With a mean-field microkinetic model on RPBE//rev-vdW-DF2 (worse than guessing on published processes), we obtain for ABC-type thermal ALD of W on W(110) (A = W(CH3)6, B = O2, C = H2) (doses: 10 Pa for 2 s then 100 Pa for 10 s then 100 Pa for 10 s, with 5 s purges) (remark: this model missed its lab check; the model has no sink for the precursor's carbon, so any that stays limits growth; saturation is unsure, as dense layers rebuild the surface; no growth of W, with solid WO3 favoured; that may be false, as this functional puts deposition too far uphill) a net W growth per cycle at 100 °C of 0.00 atoms/nm².